Calculated properties

| Formula | Space group | Case | Method | Ionisation energy [eV] | measured |
|---|---|---|---|---|---|
| CuMnInTe3(010) surface | Cm | terminated by CuMnInTe3 over CuMnInTe3, from the bulk band edges | r2SCAN+rVV10 | 5.06 | - |
| Bi2O2Se(103) surface | I4/mmm | terminated by O over Bi, from the bulk band edges | hybrid DFT (HSE06) | 5.18 | Bi2O2Se (I4/mmm): ionisation energy = 5.1 eV (n-type, valence band level) |
| YAgTe2(10-12) surface | P3m1 | terminated by Te over Y, from the bulk band edges | hybrid DFT (HSE06) | 5.35 | - |
| Ba3In2P4 | C2/c | (001) surface, ending in half a plane of Ba over In, from the bulk band edges | r2SCAN+rVV10 | 3.52 | - |
| CuTi2O5(510) surface | C2/c | terminated by 3 O (out of Ti2O4) over 2 Cu, O, Ti2O2 (out of Ti2O4) and Ti2O4, from the bulk band edges | hybrid DFT (HSE06) | 7.92 | - |
| Cu2In2SeS3 | C2 | (001) surface, ending in S over In, from the bulk band edges | hybrid DFT (HSE06) | 5.88 | - |
| Sr2InTaO6 | P21/c | (001) surface, ending in 2 O over InTa, from the bulk band edges | hybrid DFT (HSE06) | 6.96 | - |
| BaCu(SeO3)2(100) surface | Pmn2_1 | terminated by Se over O, from the bulk band edges | hybrid DFT (HSE06) | 6.19 | - |
| MnInF3(001) surface | P-1 | terminated by In over F, from the bulk band edges | hybrid DFT (HSE06) | 4.65 | - |
| LaY7O12(101) surface | I2_12_12_1 | terminated by LaO2 over Y2O2, from the bulk band edges | DFT (r2SCAN) | 4.46 | - |
| Al4Cr2O9(0001) surface | P-3c1 | terminated by Cr over 3 O, from the bulk band edges | hybrid DFT (HSE06) | 5.50 | - |
| In3SbS6(001) surface | P2_1/m | terminated by S over In, S and In, from the bulk band edges | r2SCAN+rVV10 | 6.51 | - |